First-principles data

compound & system & theory & remark & result \\
\hline
amorphous HfO2 with 6.7 OH per nm² & reaction [C2F3O2]* + HfCp(NMe2)3 → NMe2* + [C2F3O2]Hf(C5H5)(NMe2)2* (HfCp(NMe2)3 = (cyclopentadienyl)tris(dimethylamido)hafnium) at a full inhibitor layer of CF3COOH (bound by CF3COOH + OH* → C2O2F3* + H2O; 4.2 per nm²), 1.19 nm² cell & r2SCAN+rVV10 & not checked against measurements; an unconfirmed saddle; one patch of a glass that a learned potential made & transition-state energy (relative to the separated reactants) 0.47 eV; activation barrier (from the adsorbed state) 1.23 eV \\
amorphous Si3N4 film surface with NH2 and NH site densities of 4.3 and 4.3 nm⁻², respectively & reaction [C2H3O2]* + Hf(NEtMe)4 → NEtMe* + [C2H3O2]Hf(NEtMe)3 (Hf(NEtMe)4 = tetrakis(ethylmethylamido)hafnium) at a full inhibitor layer of acetic acid (bound by AcOH + NH2* → C2H3O2* + NH3; 4.3 per nm²), slab cell with a surface area of 1.16 nm² & r2SCAN+rVV10 & not checked against measurements; from a constrained structure, not a true saddle; its edge-sharing tetrahedra may be unusually reactive; one patch of a glass that a learned potential made; the slab has a lower form & transition-state energy (relative to the separated reactants) 1.60 eV \\
non-crystalline SiO2 with 4.1 surface OH groups per square nanometer & reaction O-H* + GeH4 → O-GeH3* + H2, slab cell with a surface area of 1.45 nm² & HSE06-D3(BJ)//r2SCAN+rVV10 & r2SCAN+rVV10 missed its lab check on barriers; one patch of a glass that a learned potential made; the slab has a lower form & transition-state energy (relative to the separated reactants) 1.41 eV \\
organosilicate glass (SiCOH) with 25% of the bridging O atoms replaced by CH2 (Si32C16O48H32 supercell) & reaction Si-O + H2O → Si-OH + H-O of one molecule with one Si-O bond, one representative site, d(Si–O) = 1.64 Å, ∠Si–O–Si = 131°, attacked Si bound to 2 O + 2 C, leaving O to 2 Si & r2SCAN+rVV10 & barely checked against measurements; the glass is a bond-switching model; probably about 0.2 eV too low, to judge by coupled cluster on molecules; the highest of 2 saddles & transition-state energy (relative to the free gas and the empty glass) 1.36 eV; activation barrier (from the molecule's lowest state beside the bond) 1.95 eV \\
B/P co-doped amorphous silica (3 B and 2 P per 14 Si, Si28B6P4O75 supercell) & reaction P-O + HF → P-F + H-O of one molecule with one P-O bond, minimum from a search over such bonds & r2SCAN on r2SCAN+rVV10 geometries & barely checked against measurements; the glass is a bond-switching model; probably about 0.2 eV too low, to judge by coupled cluster on molecules; the molecule may have easier ways to react; a higher saddle may lie on the way; the H passes by way of another atom & transition-state energy (relative to the free gas and the empty glass) 0.47 eV \\
hydroxylated (0001) surface of wurtzite ZnO with 5.6 bridging OH groups per nm² & reaction aniline → NHPh* + H* (by N-H scission), slab cell with a surface area of 1.08 nm² & ωB97M-V//r2SCAN+rVV10 & r2SCAN+rVV10 missed its lab check on barriers; the polar slab has an unscreened field & transition-state energy (relative to the separated reactants) -1.14 eV \\
hydroxylated m-ZrO2(-111) with 4.5 bridging OH/nm² & reaction O-H* + Hf(NMe2)4 → O-Hf(NMe2)3* + HNMe2 (Hf(NMe2)4 = tetrakis(dimethylamido)hafnium) at a full inhibitor layer of bis(dimethylamino)dimethylsilane (bound by SiMe2(NMe2)2 + H* → SiC4H12N* + C2H7N; 2.3 per nm²), slab cell with a surface area of 1.33 nm² & HSE06-D3(BJ)//r2SCAN+rVV10 & not checked against measurements; from a constrained structure, not a true saddle; the reference layer relaxed to a lower form & transition-state energy (relative to the separated reactants) 4.72 eV; activation barrier (from the adsorbed state) 5.36 eV; shift of the transition-state energy by the inhibitor (inhibited less uninhibited surface, each at its best site) 7.42 eV \\
non-crystalline Ta2O5 with 4.7 surface OH groups per square nanometer & reaction MoCl5 → MoCl4* + Cl* at a full inhibitor layer of acetylacetone (enol) (bound by Hacac + OH* → C5H7O2* + H2O; 3.1 per nm²), slab cell with a surface area of 1.27 nm² & r2SCAN+rVV10 & not checked against measurements; from a constrained structure, not a true saddle; one patch of a glass that a learned potential made; other bonds change too; the slab has a lower form & transition-state energy (relative to the separated reactants) -0.53 eV; activation barrier (from the adsorbed state) 0.56 eV \\
bare W(110) & reaction HfCp(NMe2)3 → C11H22HfN3* + H* (by C-H scission; HfCp(NMe2)3 = (cyclopentadienyl)tris(dimethylamido)hafnium) at a full inhibitor layer of butyl(dimethylamino)dimethylsilane (bound by SiMe2(nBu)(NMe2) → SiC8H20N* + ½ H2; 2.0 per nm²), 1.48 nm² cell & r2SCAN+rVV10 & not checked against measurements & transition-state energy (relative to the separated reactants) 0.65 eV; activation barrier (from the adsorbed state) 1.64 eV; shift of the transition-state energy by the inhibitor (inhibited less uninhibited surface, each at its best site) 3.86 eV \\
bare Ru(0001) slab & reaction [C3H7O]* + Hf(NMe2)4 → NMe2* + [C3H7O]Hf(NMe2)3 (Hf(NMe2)4 = tetrakis(dimethylamido)hafnium) at a full inhibitor layer of isopropanol (bound by iPrOH → C3H7O* + ½ H2; 3.8 per nm²), less one molecule per cell,, slab cell with a surface area of 1.57 nm² & r2SCAN+rVV10 & not checked against measurements; from a constrained structure, not a true saddle; the top may be a constrained point on the way into the layer & transition-state energy (relative to the separated reactants) -0.39 eV \\
porous organosilicate glass (SiCOH) with a CH3:Si ratio of 2:3 (Si27C18O45H54 model) & reaction Si-O + HCl → Si-Cl + H-O of one molecule with one Si-O bond, one representative site, d(Si–O) = 1.62 Å, ∠Si–O–Si = 150°, attacked Si bound to 3 O + 1 C, leaving O to 2 Si & r2SCAN on r2SCAN+rVV10 geometries & barely checked against measurements; the glass is a bond-switching model; probably about 0.2 eV too low, to judge by coupled cluster on molecules & transition-state energy (relative to the free gas and the empty glass) 1.35 eV; activation barrier (from the molecule's lowest state beside the bond) 1.59 eV \\
non-crystalline Al2O3 with 7.2 surface OH groups per square nanometer & reaction O-H* + MoO2Cl2 → O-MoO2Cl* + HCl at a full inhibitor layer of acetylacetone (enol) (bound by Hacac + OH* → C5H7O2* + H2O; 3.6 per nm²), slab cell with a surface area of 1.11 nm² & r2SCAN+rVV10 & not checked against measurements; one patch of a glass that a learned potential made; the slab has a lower form & transition-state energy (relative to the separated reactants) 0.79 eV; activation barrier (from the adsorbed state) 1.20 eV; reaction energy (from the separated reactants to the adsorbed products) 0.49 eV; reaction energy (from the separated reactants to the separated products) 0.87 eV \\